r2SCAN gives 12.5 cat% La-doped t-HfO2 (P42/nmc) with charge-compensating vacancies on 3.12% of the oxygen sites and dopants filling, one after another, neighboring cation layers normal to the polar-phase b axis (Hf28La4O62 cell at its equilibrium lattice parameters) (remark: the same calculation in r2SCAN+rVV10 missed its lab check; the tetragonal cell is distorted, and is tetragonal only on average) an average clamped static dielectric constant of 30.2, an ε_min^S (static, smallest principal value) of 27.1, an intermediate principal low-frequency dielectric constant at constant strain, ionic plus electronic of 30.9 and a maximum principal value of the clamped static dielectric tensor (constant strain) of 32.6.